First-principles data

Task: estimate the r2SCAN result for orthorhombic RbCu2H3 (Cmcm).
Answer: mean Bader basin volume (Rb) 30.1 Å³, mean Bader basin volume (Cu) 16.7 Å³ and mean Bader basin volume (H) 10.3 Å³

Q: What does r2SCAN give for rhombohedral BiCm3Sn4O14 (R-3m)?
A: The mean Bader charge (Bi) is 1.99 e, the mean Bader charge (Cm) is 2.16 e, the mean Bader charge (Sn) is 2.57 e and the mean Bader charge (O) is -1.34 e.

Task: estimate the r²SCAN+rVV10 result for AgCuZrTe3 (C2/m).
Answer: mean Bader basin volume (Ag) 21.9 Å³, mean Bader basin volume (Cu) 15.3 Å³, mean Bader basin volume (Zr) 14.9 Å³ and mean Bader basin volume (Te) 35.7 Å³

Task: estimate the r2SCAN result for monoclinic Ag2AlF6 (P2_1/c).
Answer: plasma frequency 0.66 eV, rms Fermi velocity 1.20 ×10⁵ m/s, resistivity times mean free path 143 ×10⁻¹⁶ Ω m², lowest plasma frequency 0.18 eV, highest plasma frequency 0.89 eV and resistivity times mean free path along best axis 79.2 ×10⁻¹⁶ Ω m²

Task: estimate the r²SCAN+rVV10 shifted to the HSE06 gap result for tetragonal C33H20 (I-4).
Answer: onset of direct absorption at 1 per μm 4.24 eV, calculated onset above band gap 0.02 eV, onset of direct absorption at 10 per μm 4.27 eV, direct absorption at 589 nm 0.00 per μm and efficiency of an ideal solar cell 0.5 μm thick by direct absorption 0.0 %

Q: What does r2SCAN give for rhombohedral AuScS2 (R3m)?
A: The distance to the next valence band is 0.00 eV.

Task: estimate the r2SCAN result for orthorhombic Hf2N2Te (Immm).
Answer: electron density of states mass 1.4 m_e, effective density of conduction states at 300 K 4.3e+19 per cm³, distance to the next conduction band 1.40 eV, hole mass 0.71 m_e, hole density of states mass 2.1 m_e and effective density of valence states at 300 K 7.8e+19 per cm³

Task: estimate the r²SCAN+U result for ZnFe5O8 (I-4m2).
Answer: other spins edge below the valence band top 1.52 eV and other spins edge above the conduction band bottom 1.97 eV

Q: What does r²SCAN+U give for triclinic Mg2InWO6 (P1)?
A: The bulk modulus is 168 GPa.

Task: estimate the r2SCAN result for rhombohedral Tl2UOs3O12 (R-3m).
Answer: magnetic moment 0.04 μB per atom

Q: What does r2SCAN give for Zn2GaPN4 (I-4)?
A: The bulk over shear modulus is 1.82, the longitudinal sound speed is 7.84 km/s, the transverse sound speed is 4.42 km/s, the mean sound speed is 4.92 km/s, the Debye temperature is 666 K and the minimum lattice thermal conductivity is 1.9 W/(m K).

Q: What does r2SCAN give for orthorhombic SrPtAu2In (Imm2)?
A: The interband ε2 (0.5 eV) is 56, the interband ε2 (0.75 eV) is 34, the interband ε2 (1 eV) is 33, the interband ε2 (1.25 eV) is 21, the interband ε2 (1.5 eV) is 16 and the interband ε2 (2 eV) is 11.

Q: What does r2SCAN give for rhombohedral YMg3Rh8 (R3m)?
A: The field gradient Vzz (Y) is -0.06 ×10²¹ V/m² and the field gradient's asymmetry (Y) is 0.00.

Task: estimate the r2SCAN result for Sr4CuGa3 (Pmm2).
Answer: nearest neighbours (Cu–Ga) 2.43 Å, nearest neighbours (Ga–Ga) 2.60 Å, nearest neighbours (Sr–Cu) 3.21 Å and nearest neighbours (Sr–Ga) 3.24 Å

Task: estimate the r2SCAN result for PbSeO4 (I41/a).
Answer: nearest neighbours (Se–O) 1.65 Å and nearest neighbours (Pb–O) 2.62 Å

Q: What does r2SCAN give for tetragonal Ca2Pt3InGe4 (P-4m2)?
A: The width of hyperbolic range is 0.00 eV and the mean interband ε2 from 800 to 2500 nm is 27.

Q: What does r²SCAN shifted to the HSE06 gap give for rhombohedral Fr2Hf(BO3)2 (R-3m)?
A: The refractive index at long wavelengths is 1.72, the electronic permittivity is 2.94, the refractive index at 589 nm is 1.74, the birefringence at long wavelengths is 0.056, the birefringence at 589 nm is 0.060 and the Abbe number is 49.

Q: What does r2SCAN give for rhombohedral Rb2BiCu3F12 (R-3m)?
A: The site moments (Cu) is 0.96 μB.

Task: estimate the r²SCAN+rVV10 result for delta-CsPbI3 (Pnma).
Answer: electron mass (along b) 0.24 m_e, electron mass (along a) 1.1 m_e and electron mass (along c) 37 m_e

Task: estimate the r²SCAN+rVV10 result for C6H10N2S2 (C2/c).
Answer: hole mass (along c) 3.4 m_e and hole mass (along b) 7.7 m_e

Q: What does r²SCAN shifted to the HSE06 gap give for cubic NiInCr4S8 (F-43m)?
A: The direct absorption at 589 nm is 39 per μm and the efficiency of an ideal solar cell 0.5 μm thick by direct absorption is 28.7 %.

Q: What does r2SCAN give for Ho3Mn3Ga2Si (P-62m)?
A: The nearest neighbours (Mn–Si) is 2.62 Å, the nearest neighbours (Mn–Ga) is 2.78 Å and the nearest neighbours (Ho–Si) is 2.94 Å.

Task: estimate the r²SCAN shifted to the HSE06 gap result for trigonal La2PH3 (P-3m1).
Answer: calculated onset above band gap 0.49 eV, onset of direct absorption at 10 per μm 2.27 eV, direct absorption at 589 nm 3.4 per μm and efficiency of an ideal solar cell 0.5 μm thick by direct absorption 16.0 %

Q: What does r²SCAN+rVV10 give for tetragonal K2CdGeSe4 (I-42m)?
A: The nearest neighbours (Ge–Se) is 2.38 Å, the nearest neighbours (Cd–Se) is 2.68 Å and the nearest neighbours (K–Se) is 3.31 Å.